Simulation summary

| crystal | space group | system | theory | remark | result |
|---|---|---|---|---|---|
| α-Al2O3 | R-3c | Cu on Al's site, charge -2 | r²SCAN | such values missed their lab check | average change in oxygen 1s binding energy from its perfect-crystal value for 3 atoms 1.9 Å from the defect center (initial-state approximation) -1.36 eV; average change in oxygen 1s binding energy from its perfect-crystal value for 3 atoms 2.5 Å from the defect center (initial-state approximation) -1.75 eV; average change in oxygen 1s binding energy from its perfect-crystal value for 3 atoms 3.0 Å from the defect center (initial-state approximation) -0.63 eV; O 1s binding energy shift relative to defect-free bulk in the initial-state approximation (single atom 4.2 Å from the defect centre) -0.98 eV |
| layered hexagonal (held flat) ZnO with Sr on 8.33% of the cation sites | - | stress-free, one quasi-random Zn44Sr4O48 cell | LDA | not checked against measurements | lattice parameter a 3.429 angstrom; unit-cell dimension along the c axis 4.498 angstrom |
| the reaction Ta(N(CH3)2)2(NH)* → Ta(HN(CH3)2)(N(CH3)2)N* on N-terminated ε-TaN(10-11) | - | - | harmonic transition-state theory on rev-vdW-DF2 | this method missed its lab check on barriers | log10 of the forward rate constant in s⁻¹ at 200 °C -2.4; log10 of the forward rate constant in s⁻¹ at 300 °C 0.3; log10 of the forward rate constant in s⁻¹ at 400 °C 2.2; log10 k_r (s⁻¹) for the reverse reaction at 300 °C 6.0 |
| initially bare Al(110), after adsorbing 8.9 S per nm² | - | 0.90 nm² cell | r2SCAN+rVV10 | a rebuilt layer, which a real surface needn't reach | mean Bader charge per added sulfur atom bonded to 3 Al -1.60 e; mean S-Al bond length for added S bonded to 3 Al 2.348 angstrom |
| an isolated pair of neutral Ne and S atoms | - | lowest electronic state found, head-on collision, by centre-of-mass energy | scalar-relativistic PBE0 | not checked against measurements | r_min(E = 1 eV) 2.054 angstrom; r_min(E = 3 eV) 1.668 angstrom; r_min(E = 10 eV) 1.271 angstrom; r_min(E = 30 eV) 1.015 angstrom; r_min(E = 100 eV) 0.774 angstrom; r_min(E = 300 eV) 0.576 angstrom |
| NiSi | Pnma | randomly placed P atoms on Si sites, 6.2 per 100 lattice sites, or 12% of the Si sites | GGA-PBEsol | - | typical spacing from one phosphorus atom to the closest other phosphorus atom 3.19 angstrom; typical shortest P–Si distance for each P atom 2.65 angstrom; typical shortest P–Ni distance for each P atom 2.21 angstrom; typical spacing from one silicon atom to the closest other silicon atom 2.64 angstrom; typical shortest Si–Ni distance for each Si atom 2.27 angstrom; typical spacing from one nickel atom to the closest other nickel atom 2.63 angstrom |
| Si | - | C-F pair (Cᵢ–Fᵢ), minimum-energy configuration at every charge state | r²SCAN | - | acceptor level (0/1−) above E_v 0.49 eV; pressure dependence of the (0/-1) level above E_V, d(E_T − E_V)/dP -12 meV/GPa; pressure coefficient of E_C − ε(0/-1) -6 meV/GPa |
| gaseous Fe(CO)4(PH3) | - | name: tetracarbonyl(phosphine)iron | PBE0-D3(BJ)//ωB97X-D3(BJ) | not checked against measurements; the double hybrid and the other functionals disagree | ionisation energy (vertical) 7.91 eV; adiabatic IP 7.07 eV; AEA to a weakly bound anionic complex of fragments 1.03 eV |
| SiGe (F-43m) with B on 6.25% of the Si sites (1.5×10²¹ cm⁻³) | - | ordered alloy, periodic array of neutral dopants, at the undoped r2SCAN lattice, no spin-orbit coupling | HSE06 on r2SCAN geometries | this method missed its lab check | calculated ΔE_g on doping (host-like band edges) -0.055 eV |
| an isolated pair of neutral In and W atoms | - | lowest electronic state found, relative to the separate atoms | scalar-relativistic LDA | not checked against measurements | interaction potential at an internuclear distance of 0.4 Å 8026.6 eV; interaction potential at an internuclear distance of 0.45 Å 5534.1 eV; interaction potential at an internuclear distance of 0.5 Å 3925.8 eV; interaction potential at an internuclear distance of 0.6 Å 2130.3 eV; interaction potential at an internuclear distance of 0.7 Å 1217.7 eV; interaction potential at an internuclear distance of 0.8 Å 712.3 eV |
| a-In–Ga–Zn–O with cation ratio In:Ga:Zn = 5:1:6 | - | O atom (neighbours In at 2.09 Å (which has 5 O), In at 2.18 Å (6 O), In at 2.21 Å (5 O), Zn at 2.25 Å (4 O)), sample from quench run 3, no defects, structurally rearranged to lower energy, line broadening of 1 eV, absolute energy scale set by the measured peak of ZnO | r2SCAN with half a core hole | such values missed their lab check; a learned potential made the glass | X-ray absorption onset E_onset at the O K edge (0.25 Mb criterion) 531.14 eV; center of gravity of the O K-edge absorption from 528 to 548 eV 538.11 eV; location of the 1st of 2 maxima in the O K-edge absorption cross-section 533.5 eV; hν at the 2nd of 2 O K-edge absorption maxima 536.8 eV |
| amorphous Si3N4 | - | one Ne atom, at one cell's lowest site, centred 2.35 Å from the nearest atom of the undisturbed glass, closest contact Ne to N 2.45 Å | rev-vdW-DF2 on r2SCAN+rVV10 geometries | not checked against measurements; a learned potential made the glass | gas insertion energy E_ins (w.r.t. the free gas, negative for binding) 0.71 eV |
| TS of the protolysis MoCl₄(g) + N₂H₄(g) → Mo(NH₂NH)Cl₃(g) + HCl(g) | - | triplet channel | ωB97X-D3(BJ) | - | length of the forming H–Cl bond 1.36 angstrom; Mayer bond index for the forming H-Cl bond 0.80 |
| charge-compensated Ba-doped tetragonal HfO₂ (P42/nmc) with Ba on 3.12% of cation sites and vacancies on 1.56% of O sites | - | ε_xx = ε_yy = -2% referred to the polar phase's (001) plane, this phase's own lowest-energy orientation, one SQS realization, Hf₃₁BaO₆₃ | r2SCAN+rVV10 | the tetragonal cell is distorted, and is tetragonal only on average | CN_eff(Ba) 8.5; mean bond length of barium atoms 2.611 angstrom; CN_eff(Hf) 6.7; mean bond length of hafnium atoms 2.125 angstrom; CN_eff(O) 3.4; mean bond length of oxygen atoms 2.130 angstrom |
| single Ag atom on freestanding 1T-ZrS₂ monolayer with two S vacancies at nearest sites on opposite faces | - | - | rev-vdW-DF2 on r2SCAN+rVV10 geometries | the same calculation in r2SCAN+rVV10 missed its lab check; the empty opening is metastable | binding energy at the most stable site, relative to the free atom (positive = bound) 2.76 eV; transition-state energy for penetration relative to the free atom -1.47 eV; energy change from an adatom on the pristine sheet to the most stable site -1.28 eV; energy at the through-sheet saddle point with respect to an adatom on the defect-free sheet 0.02 eV |
| aqueous-phase deprotonation step [NbO(O₂)(OH)(H₂O)₃] → [NbO(O₂)(OH)₂(H₂O)₂]⁻ + H⁺ | - | ligand, in any protonation state: peroxide | ωB97M-V/SMD//B3LYP-D4 with no outer waters and a literature proton hydration energy | this method missed its lab check; the method's mean absolute error on like measurements is 4.1 log units | negative base-10 logarithm of the acid dissociation constant at 25 °C 3.3; standard Gibbs free energy change for the reaction at 25 °C 18.9 kJ mol⁻¹ |
| gaseous Zr(OMe)3⁻ | - | singlet, anion of: trimethoxozirconium | ωB97X-D3(BJ) | - | energy of zero-point vibrations 3.326 eV |
| an isolated pair of neutral N and Na atoms | - | lowest electronic state found, relative to the separate atoms | scalar-relativistic PBE0 | not checked against measurements | interaction potential at an internuclear distance of 0.7 Å 72.48 eV; interaction potential at an internuclear distance of 0.8 Å 44.76 eV; interaction potential at an internuclear distance of 0.9 Å 29.16 eV; interaction potential at an internuclear distance of 1 Å 19.81 eV; interaction potential at an internuclear distance of 1.1 Å 13.78 eV; interaction potential at an internuclear distance of 1.2 Å 9.656 eV |
| Ge(100)-(2×1), with one H on each dimer atom | - | band of the twist of CH2 bonded to C and N (3 modes per cell) at the reacting site after the step Ge-H* + Hf(NEtMe)4 → Ge-Hf(NEtMe)3* + HNEtMe, 1.3 nm² cell | rev-vdW-DF2 | the product may have lower forms | mean harmonic wavenumber weighted by IR intensity 1272 cm^-1 |
| pristine (100) surface of TiN | - | reaction Ru(tmm)(CO)3 → Ru(tmm)(CO)2* + CO* (Ru(tmm)(CO)3 = tricarbonyl(trimethylenemethane)ruthenium) at a full inhibitor layer of aniline (bound by aniline → C6H6N* + ½ H2; 4.5 per nm²), less one molecule per cell,, slab cell with a surface area of 1.78 nm² | r2SCAN+rVV10 | not checked against measurements | final-state energy with products adsorbed, relative to reactants at infinite separation 0.11 eV |
| a-In–Ga–Zn–O with cation ratio In:Ga:Zn = 2:1:1 | - | O atom (bonded to 1 Ga and 2 Zn; 1.74 Å from the defect) at interstitial H (charge -1; as a hydroxyl; nearest metals Ga at 2.3 Å, Ga at 2.4 Å, Zn at 2.6 Å, Zn at 2.6 Å and Zn at 2.6 Å) | HSE06 on r2SCAN geometries | such values missed their lab check; a learned potential made the glass; it may ionize in a larger cell; metals trap two of the electrons, and in HSE06 such forms are almost never as stable as charge +1 | nuclear quadrupole coupling constant C_Q of ¹⁷O -4.69 MHz |
| amorphous ternary oxide containing indium and zinc in a mole ratio of 1 to 3 | - | O atom (neighbours In at 2.05 Å (which has 4 O), Zn at 2.12 Å (4 O), Zn at 2.14 Å (5 O), Zn at 2.19 Å (5 O); 2.74 Å from the defect) at an O vacancy (charge 0; the missing O was bonded to 1 In and 3 Zn; nearest metals In at 1.7 Å, Zn at 1.8 Å, Zn at 1.9 Å, Zn at 2.3 Å and Zn at 3.4 Å) | r²SCAN | not checked against measurements; a learned potential made the glass; with the core hole its sign may differ | initial-state oxygen 1s core-electron binding energy minus its mean value in the film without defects 0.34 eV; initial-state contribution to the O 1s binding energy shift, referenced to the same atom with no defect present 0.38 eV |
| Ru(0001), with a quarter layer of O in hcp hollows (2×2) | - | Cl atom (in Cl3Ti; bonded to Ti, and to Ru of the surface; one of 2 alike) of reacted TiCl4 (split into Cl3Ti (on O and Ru) and Cl (on Ru)), coverage 0.99 per nm² | r2SCAN on r2SCAN+rVV10 geometries | other products may be lower | ground-state q_Bader(Cl) -0.55 e; Cl Bader charge (core-hole state, incl. hole charge) -0.01 e; core-hole-induced increase in the adsorbate's Bader electron count (overestimates CT) 0.58 |
| m-ZrO₂(-111), clean surface | - | reaction Zr(HCOO)2* + HCOOH(g) → Zr(HCOO)3* + H* (on O) at a top Zr atom (originally bonded to 6 O), A = 1.33 nm² per surface cell | r2SCAN+rVV10 | not checked against measurements; a state may be metastable | ΔE of ligand uptake -1.75 eV |
| one Ni adatom on free-standing monolayer h-BN carrying a single Stone-Wales defect | - | at the energy maximum along the penetration reaction coordinate | r2SCAN+rVV10 | the atom heals the defect | signed height from the midplane of the layer, positive above 1.29 angstrom; net Bader charge of Ni 0.25 e; m_Hirshfeld(Ni) 0.00 Bohr magnetons; total spin magnetic moment 0 Bohr magnetons; closest Ni–B distance 1.82 angstrom; closest Ni–N distance 1.87 angstrom |
| (101)-oriented α-cristobalite SiO₂ with a single-silanol surface concentration of 4.9 × 10¹⁴ cm⁻² | - | C atom (in a molecule with no bond to the surface; bonded to 3 H and C) of intact adsorbed HexSH, adsorbed at a surface density of 0.61 × 10¹⁴ per cm² | PBEsol ΔSCF on r2SCAN+rVV10 geometries | its lab check passed, but had no case like this | C 1s BE (vs. E_vac of the adsorbate-free surface, one-point calibration to experiment) 289.58 eV |
| aqueous conversion of [Sb(OH)₃] and C₆H₈O₇ into [Sb(C₆H₆O₇)(OH)] with elimination of 2 H₂O | - | ligand, in any protonation state: citrate | r2SCAN-D4/SMD//B3LYP-D4 with no outer waters | not checked against measurements, and ωB97M-V/SMD's mean absolute error on binding constants is 8.1 log units | log K at 25 °C 3.9 |
| acetic acid adsorbed on fluorinated monoclinic ZrO2(-111), with 18.0 F per nm² | - | not dissociated, surface concentration 0.75E14 cm-2 | rev-vdW-DF2//r2SCAN+rVV10 | not checked against measurements; the surface is metastable, as it has a lower form; a bond of the surface opens | E_slab+ads − E_slab − E_ads,free -1.23 eV |
| interstitially incorporated Na in amorphous Zn₂SiO₄ | - | +1 charge state, Fermi level at the middle of the gap, averaged over supercells using the most stable site in each | PBEsol on r2SCAN geometries | not checked against measurements; a learned potential made the glass; the glass settled further in some cells | dissolution energy relative to bulk Na -2.90 eV; E_sol vs. isolated Na atom -4.06 eV |
| bare W(110) | - | ordered monolayer of the phosphonic acid C6H6F9O3P (R-PO(OH)2 → RPO3H* + ½ H2, R = 1H,1H,2H,2H-perfluorohexyl), 2.36 molecules per nm², 1 per cell | rev-vdW-DF2 | this kind of calculation missed its lab check | coating thickness t (highest atom of the surface before coating to highest atom of the monolayer, H ignored) 8.7 angstrom |
| reaction Ni(acac)2* + H* → Ni(acac)* + Hacac* on Si-terminated NiSi2(111) | - | Hacac: acetylacetone (enol), acac: acetylacetonate | harmonic transition-state theory on RPBE//rev-vdW-DF2 | the path may rise further; only an estimate, as no saddle converged | base-10 logarithm of the per-site forward rate constant in s⁻¹ at 200 °C and unit coverages -4.3; base-10 logarithm of the per-site forward rate constant in s⁻¹ at 300 °C and unit coverages -1.7; base-10 logarithm of the per-site forward rate constant in s⁻¹ at 400 °C and unit coverages 0.1; log10 of the reverse reaction rate per site in s⁻¹ at unit coverages and 300 °C -9.4 |
| gaseous tBu-dad | - | name: 1,4-di-tert-butyl-1,4-diazabutadiene | binary-encounter-Bethe (BEB) theory on Hartree-Fock orbitals with an ωB97M-V threshold | not checked against measurements | electron energy at which the ionization cross section peaks 78 eV |